Computed values

Crystal	Space group	Case	Functional	Remark	Calculated band gap [eV]	experimental value
VSn3Se8	P-3m1, trigonal	-0.75% (0001) biaxial strain	rev-vdW-DF2	-	0.00	-
Zr4SnS7Se3	P3m1, trigonal	-	HSE06+D3(BJ)	-	1.17	-
PtZr2S3Se3	R3, rhombohedral	-	B3LYP	-	2.00	-
Ru2CuAl6	C2/c, monoclinic	-1.5% strain along the [010] axis, no transverse cell relaxation	HSE06	-	0.00	-
SrY4S5	R-3m	on the lattice of SrY4Se5	LDA	-	0.00	-
Zr3SSe3Te2	P3m1	-	vdW-DF-cx	-	0.00	-
Ca5MgTe5S	Cm, monoclinic	-0.75% (100) biaxial strain	HSE06	-	2.35	-
K3Tl2Br5	I4/mmm, tetragonal	-	rSCAN	-	3.04	-
silver aluminate (AgAlO2)	I-42d, tetragonal	-	HSE06	-	2.33	AgAlO2 (β, cristobalite type): band gap = 2.95 eV
HfSn3S6Se2	C2, monoclinic	-	HSE06	-	1.02	-
hexagonal Gd2O3	P-3m1	+1.6% biaxial strain in the (11-20) plane, other dimensions held	HSE06	doubtful: the k-points may have missed a band edge, or a crossing of bands	5.54	unstrained Gd2O3 (Ia-3): band gap = 5.5 eV
Sc4CoCu2Ga	R-3m, rhombohedral	-2.4% (10-10) biaxial strain	GGA-PBEsol	-	0.00	-